DFT results

When a C dangling bond (three Si back bonds) near the interface of SiO$_{2}$ with the polar faces of 4H-SiC (0.8 Å into the 4H-SiC from interface 2, the C face, (000-1), of 4H-SiC against SiO2, total charge 0, reaction: C• + H2 → C-H + H) is calculated with r2SCAN+rVV10 (remark: one path at one site in one model; the same calculation in HSE06 missed its lab check), the energy barrier from the initial state to the transition state is 0.05 eV.
We ran r²SCAN on O vacancy in the vicinity of the a-InGaZnO$_{4}$/a-Al$_{2}$O$_{3}$ interface (5.1 Å into the amorphous Al2O3 from interface 2, total charge +2, reaction: H in the O vacancy + H on a nearby anion → the vacancy + H2) (remark: one path at one site in one model; not checked against measurements) and found that its energy barrier from the initial state to the transition state is 0.98 eV.
When a Si dangling bond (backed by two O and one Si) near the interface of SiO2 on Si(001) (model 2) (0.9 Å into the amorphous SiO2 from interface 1, total charge +1, reaction: Si-H + H on an anion → bare Si + H2) is calculated with HISS (remark: one path at one site in one model; the bonds that change differ from those named; the reactants have a lower arrangement; the same calculation in HSE06 missed its lab check), the energy barrier from the initial state to the transition state is 0.40 eV.
We ran LC-ωPBE on an unsaturated bond on a Si atom bonded to three other Si atoms, close to the interface of HfSiO$_{4}$ on Si(001) (0.6 Å into the Si from interface 1, the upper (001) face of Si against HfSiO4, total charge 0, reaction: Si• + HF → Si-F + H) (remark: one path at one site in one model; the released atom ends up bonded, not free; more than one step, with one saddle converged; not checked against measurements) and found that its energy barrier from the initial state to the transition state is 1.23 eV and its barrier height for the reverse reaction is 0.54 eV.
When V_O near the m-HfO$_{2}$(001)/a-SiO$_{2}$ interface (2.2 Å into the amorphous SiO2 from interface 1, total charge 0, reaction: among the atoms of Si-Si + a free H atom, a step that breaks Si-Si and Si-O and forms Si-H) is calculated with HISS (remark: one path at one site in one model; a more direct path may be much lower; not checked against measurements), the energy barrier from the initial state to the transition state is 0.09 eV and the barrier height for the reverse reaction is 1.35 eV.
We ran HISS on near-interface regular Si-Si bond in Si$_{4}$O$_{5}$N$_{2}$ on Si(001) (1.0 Å into the Si from interface 1, total charge 0, reaction: Si-Si + H2O → Si-OH + H-Si) (remark: one path at one site in one model; not checked against measurements) and found that its energy barrier from the initial state to the transition state is 2.32 eV, its barrier height for the reverse reaction is 2.07 eV and its reaction energy is 0.25 eV.
When a regular Si-O bond near the interface of HfO2/SiO2 on Si0.75Ge0.25(001) strained to Si (0.5 Å into the amorphous SiO2 from interface 1, the upper (001) face of Si0.75Ge0.25 against SiO2, total charge 0, reaction: Si-O + HF → Si-F + H-O) is calculated with HSE (remark: one path at one site in one model; may include a change elsewhere in the stack; not checked against measurements), the energy barrier from the initial state to the transition state is 0.98 eV, the barrier height for the reverse reaction is 0.99 eV and the reaction energy is -0.01 eV.
When an unsaturated Ge bond with Ge_2Si back-bonds near the SiO$_{2}$/Si$_{0.25}$Ge$_{0.75}$(001) interface, Si$_{0.25}$Ge$_{0.75}$ being strain-free (0.5 Å into the Si0.25Ge0.75 from interface 2, total charge 0, reaction: Ge• + H2 → Ge-H + H) is calculated with r2SCAN+rVV10 (remark: one path at one site in one model; the released atom ends up bonded, not free; more than one step, with one saddle converged; the same calculation in HSE06 missed its lab check), the energy barrier from the initial state to the transition state is 1.43 eV.
When a near-interface Si dangling bond backed by three O, SiO$_{2}$ on Si$_{0.75}$Ge$_{0.25}$(001) strained to Si (3.6 Å into the amorphous SiO2 from interface 2, total charge 0, reaction: Si• + H2 → Si-H + H) is calculated with LC-ωPBE (remark: one path at one site in one model; the same calculation in HSE06 missed its lab check), the energy barrier from the initial state to the transition state is 0.54 eV.
When an O vacancy in the near-interface region of amorphous Al$_{2}$O$_{3}$ on (001)-oriented bixbyite In$_{2}$O$_{3}$ (0.0 Å into the bixbyite In2O3 from interface 1, total charge +1, reaction: H in the O vacancy → the vacancy + H on a nearby anion) is calculated with r²SCAN (remark: one path at one site in one model; not checked against measurements), the energy barrier from the initial state to the transition state is 1.93 eV.
When a regular Zn-O bond near the interface of amorphous SiO2 on amorphous InGaZnO4 (0.6 Å into the amorphous SiO2 from interface 1, total charge 0, reaction: Zn-O + H2 → Zn-H + H-O) is calculated with r²SCAN (remark: one path at one site in one model; not checked against measurements), the energy barrier from the initial state to the transition state is 2.43 eV, the barrier height for the reverse reaction is 0.32 eV and the reaction energy is 2.12 eV.
When O vacancy in the vicinity of the a-InGaZn$_{4}$O$_{7}$/a-Al$_{2}$O$_{3}$ interface (6.7 Å into the amorphous InGaZn4O7 from interface 2, total charge 0, reaction: the O vacancy + H2 → 2 H on its cations) is calculated with HISS (remark: one path at one site in one model; not checked against measurements), the energy barrier from the initial state to the transition state is 0.91 eV.
When regular Ga-O bond near the a-Al$_{2}$O$_{3}$/a-InGa$_{3}$Zn$_{2}$O$_{8}$ interface (0.9 Å into the amorphous InGa3Zn2O8 from interface 2, total charge 0, reaction: Ga-O + H2O → Ga-OH + H-O) is calculated with r2SCAN+rVV10 (remark: one path at one site in one model; the reactants have a lower arrangement; not checked against measurements), the energy barrier from the initial state to the transition state is 0.18 eV and the reaction energy is -0.62 eV.
We ran HISS on a Si dangling bond (backed by two N and one O) near the interface of Si2N2O on Si(001) (3.5 Å into the amorphous Si2N2O from interface 1, total charge 0, reaction: Si-H + H′2 → Si-H′ + HH′) (remark: one path at one site in one model; not checked against measurements) and found that its energy barrier from the initial state to the transition state is 2.18 eV, its barrier height for the reverse reaction is 2.74 eV and its reaction energy is -0.56 eV.
When a regular O atom near the interface of amorphous HfO2 on amorphous In2O3 (0.7 Å into the amorphous HfO2 from interface 2, total charge +1, reaction: O-H → H on another O, sought towards the channel's middle) is calculated with HISS (remark: one path at one site in one model; not checked against measurements), the energy barrier from the initial state to the transition state is 0.84 eV, the barrier height for the reverse reaction is 1.16 eV and the reaction energy is -0.33 eV.
We ran r²SCAN on regular Hf-O bond near the a-HfO$_{2}$/a-In$_{3}$GaZn$_{2}$O$_{8}$ interface (0.8 Å into the amorphous HfO2 from interface 1, total charge 0, reaction: Hf-O + H2 → Hf-H + H-O) (remark: one path at one site in one model; not checked against measurements) and found that its energy barrier from the initial state to the transition state is 0.54 eV, its barrier height for the reverse reaction is 0.44 eV and its reaction energy is 0.10 eV.
We ran HSE on near-interfacial nitrogen vacancy in the SiO$_{2}$/GaN(1$\bar{1}$00) system (0.5 Å into the GaN from interface 1, total charge +2, reaction: H in the N vacancy → the vacancy + H on a nearby anion) (remark: one path at one site in one model; not checked against measurements) and found that its energy barrier from the initial state to the transition state is 2.35 eV, its barrier height for the reverse reaction is 3.07 eV and its reaction energy is -0.72 eV.
When a regular O atom near the interface of amorphous HfO2 on amorphous InGaZn4O7 (3.1 Å into the amorphous HfO2 from interface 2, total charge +1, reaction: O-H → H on another O, sought towards the channel's middle) is calculated with HSE (remark: one path at one site in one model; not checked against measurements), the energy barrier from the initial state to the transition state is 0.42 eV.
When a regular O atom near the interface of amorphous Al2O3 on ZnO(11-20) (1.7 Å into the amorphous Al2O3 from interface 1, total charge +1, reaction: O-H → H on another O, sought towards the channel's middle) is calculated with HSE (remark: one path at one site in one model; not checked against measurements), the energy barrier from the initial state to the transition state is 0.21 eV, the barrier height for the reverse reaction is 0.09 eV and the reaction energy is 0.11 eV.
When a germanium dangling bond with two Si back-bonds and one Ge back-bond near the SiO$_{2}$/Si$_{0.5}$Ge$_{0.5}$(001) interface, Si$_{0.5}$Ge$_{0.5}$ relaxed (0.9 Å into the Si0.5Ge0.5 from interface 1, total charge +1, reaction: Ge-H + H on an anion → bare Ge + H2) is calculated with r²SCAN (remark: one path at one site in one model; the reactants have a lower arrangement; the same calculation in HSE06 missed its lab check), the energy barrier from the initial state to the transition state is 0.56 eV and the reaction energy is 0.04 eV.
We ran RPBE on a single sulfur vacancy close to the hBN/1L MoS$_{2}$ heterointerface (1.5 Å into the monolayer MoS2 from interface 1, total charge 0, reaction: the S vacancy + H2 → 2 H on its cations) (remark: one path at one site in one model; may include a change elsewhere in the stack; not checked against measurements) and found that its energy barrier from the initial state to the transition state is 0.32 eV, its barrier height for the reverse reaction is 0.90 eV and its reaction energy is -0.58 eV.
We ran r2SCAN+rVV10 on regular Ga-O bond near the a-HfO$_{2}$/a-InGa$_{3}$Zn$_{2}$O$_{8}$ interface (2.2 Å into the amorphous InGa3Zn2O8 from interface 1, total charge 0, reaction: Ga-O + HF → Ga-F + H-O) (remark: one path at one site in one model; the bonds that change differ from those named; an end point may not be fully relaxed; more than one step, with one saddle converged; the path dips below its start; not checked against measurements) and found that its energy barrier from the initial state to the transition state is 0.82 eV.